{"compound": "trigonal V₂N", "space_group": "#162", "system": "V_N–B complex, the lowest of the inequivalent N sites, B next to 6 V", "method": "PBEsol on rescaled r2SCAN geometries", "remark": "not checked against measurements; the lowest interstitial has a host atom off its site, which may take a high barrier to reach; in the undisturbed crystal it would dissolve less, bind to vacancies more strongly and perhaps move faster", "ZPE-uncorrected E_bind(B_i–vacancy) with attraction taken as positive [eV]": 1.92, "B–vacancy binding energy (relative to interstitial B, positive for attraction, with r2SCAN ZPE correction) [eV]": 1.92}
{"compound": "hexagonal V₂AlC", "space_group": "#194", "system": "V_Al–B complex, B next to 6 V and 6 Al", "method": "r2SCAN", "remark": "not checked against measurements", "ZPE-uncorrected E_bind(B_i–vacancy) with attraction taken as positive [eV]": 2.61, "E_bind(B_i–vacancy) incl. ZPE (attraction positive) [eV]": 2.68}